According to r2SCAN, a (100)-oriented tetragonal GaIr2Ta surface (No. 139) (6.0 Å thick layer) (remark: doubtful) has an electronic DOS in a window of about ±0.2 eV centered on the Fermi energy of 0.884 states/eV per atom.